First-principles data

Task: estimate the DFT-r2SCAN result for cubic TaK₂AsO₆ in Fm-3m, cubic.
Answer: cell volume per atom 11.4 A^3/atom